zinc cyanamide (I-42d), ε_[110] = -1.5%, uniaxial by DFT (PBEsol) => computed smallest valence-to-conduction band gap at the same k-point 3.866 eV
Sn2Ge2STe3 (R3m), +1.5% equibiaxial strain in (0001) by PET-OMat-S (machine-learned potential) => E(ε) − E(0) 2.319 meV per atom, avg. in-plane stress (+ = tension) 0.846 GPa
NbVAu8 (Cmmm) by DFT (r2SCAN) => lowest optical phonon frequency at Γ (imaginary shown as negative) 43.88 cm^-1
Ru7Pd (Im-3m), in the unit cell of Fe7Pd by DFT (r2SCAN) (remark: without LO-TO splitting) => ω_max(Γ) 328 cm^-1